Ga24Ge34Se42 glass by r2SCAN+rVV10 (remark: a learned potential made the glass) → electronic dielectric constant 11.8, static dielectric constant 17.9
64.6HfO2·22Al2O3·13.4SrO glass by r2SCAN with HSE06's shift (remark: a learned potential made the glass) → computed Tauc gap 5.637 eV, refractive index at 633 nm 1.911